When dysprosium-site ruthenium in cubic dysprosium oxide (substitutional site 8a, coordination number 6 with O ligands, mean bond length at the site 2.28 Å) is calculated with G₀W₀@r²SCAN + r²SCAN relaxation energies (remark: less sure for a partly filled d or f shell; the host's gap may be too narrow; not converged with the cell's size; not checked against measurements), the (1-/0) thermodynamic transition level above the valence band edge is 4.11 eV. We ran PBEsol on r²SCAN geometries on nitrogen-site bismuth in tetragonal TaTiN2 [I4_1/amd] (alloy with ordered site occupancies) (remark: not checked against measurements) and found that its E_sol(Bi) vs. bulk Bi and N2 is 12.27 eV.